Computed values

ordered Ba₂MgInSi₀.₅Ge₁.₅ (Fmm2) / DFT-PBEsol / ρ: 4.930 g/cm³ / nearest-neighbor distance averaged over all atoms: 2.951 Å / unit cell dimension a: 9.197 Å / unit-cell edge length b: 9.891 Å / unit-cell parameter c: 15.90 Å / average nearest-neighbor distance around Ge (CN = 3): 2.668 Å
rock salt ScN(001) slab, 13.6 Å thick film / DFT-PBE / nearest-neighbor distance averaged over all atoms: 2.216 Å / height difference between the highest and lowest nuclei in the film: 11.19 Å / shortest nearest-neighbor distance: 2.184 Å
MnCo₂(0001) slab (P3̄m1), 11.9 Å thick film / WC (remark: doubtful) / electronic density of states at the Fermi level N(E_F): 1.603 states/eV per atom
Nb₅CN₄ (I4/m), neutral vacancy on the N sublattice, 30 atoms per supercell / DFT-PBEsol / mean density of states in a window of roughly ±0.4 eV centred on E_F: 0.398 states/eV per atom
HfSnGe₂O₈ (Cmm2), neutral vacancy on the O sublattice (site 4 of 4), 24 atoms per supercell / DFT-r2SCAN / computed largest energy gap near the Fermi level: 1.750 eV / computed gap between the highest occupied and lowest unoccupied levels: 1.750 eV
Co₂NiSi₆(100) slab (Immm), 3.8 Å thick film / DFT (LDA) / vacuum work function: 4.87 eV
MgAs₂O₆ (C2/m) / SCAN / effective mass of electrons: 0.44 m0
CdZnSSe (P3m1), (11-20) surface, 6.1 Å film / DFT-PBEsol / IP: 5.99 eV
MgSiN₂(112̄0) slab (P3m1), 4.7 Å thick film / DFT-PBE / electron affinity: 3.62 eV
ordered Sc₀.₇₅In₀.₂₅N (R3̄m) / DFT-PBE / volume: 11.9 A^3/atom
ordered Hf₀.₅Ti₀.₅O₂(100) slab (I4̄m2), 7.8 Å thick film / DFT-PBEsol / IP: 6.87 eV
GaAl₂Sb₃, (112̄0) thin film, parent-cubic {110} orientation, thickness of about 9 Å, with replacement of the outermost antimony by bismuth / DFT-PBEsol / computed band gap E_g: 0.45 eV